Computed values

r²SCAN+U run on Ge1 Ni1 O6 Pt1 (P-31c) finished: formation enthalpy = -1.06 eV atom⁻¹
DFT (r2SCAN) run on B2 Rh5 Sc2 Sn1 (P4/mbm) finished: shortest Rh–B bond length = 2.20 Å, shortest Sc–B bond length = 2.68 Å, shortest Rh–Sn bond length = 2.70 Å
r²SCAN+U run on Co3 Cs2 F8 (C2/m) finished: cesium 5p occupation number per atom = 6.0, Cs 5p-band center vs. VBM (occupied states) = -6.99 eV, cobalt 3d occupation number per atom = 7.1, Co 3d-band center vs. VBM (occupied states) = -2.40 eV, fluorine 2p occupation number per atom = 5.8, F 2p-band center vs. VBM (occupied states) = -3.89 eV
r²SCAN+U run on 1:2 ordered perovskite Ba3NiNb2O9 finished: shear modulus G = 84.2 GPa, modulus of elasticity = 213 GPa, lateral contraction ratio ν = 0.26, calculated density = 6.51 g/cm3, inverse volume compressibility = 150 GPa, universal anisotropy index (5G_V/GR + KV/KR − 6) = 0.13; vs lab value: density 6.554 g/cm³ (1:2 ordered hexagonal perovskite, theoretical density from lattice parameters)
DFT (r2SCAN) run on Ag1 Ni1 Sc3 (Fmmm) finished: wavelength at the reflectance minimum = 520 nm, dip reflectance = 42 %
DFT (r2SCAN) run on Ba2 O18 Te3 V4 (C2/c) finished: barium 5p occupation number per atom = 5.9, Ba 5p-band center vs. VBM (occupied states) = -10.07 eV, vanadium 3d occupation number per atom = 3.0, V 3d-band center vs. VBM (occupied states) = -3.02 eV, tellurium 5s occupation number per atom = 1.4, Te 5s-band center vs. VBM (occupied states) = -7.84 eV
DFT (r2SCAN) run on ZrTi3Zn (Cmcm) finished: Zr 4d projected DOS at the Fermi level (states/eV per Zr atom) = 0.71, Ti 3d projected DOS at the Fermi level (states/eV per Ti atom) = 0.98, Zn 3d projected DOS at the Fermi level (states/eV per Zn atom) = 0.017
hybrid DFT (HSE06) run on Au1 Cl3 Cs4 (Cmmm) finished: calculated direct band gap = 4.11 eV, calculated energy gap including spin-orbit interaction = 3.93 eV, calculated smallest direct gap including spin–orbit coupling (SOC) = 4.04 eV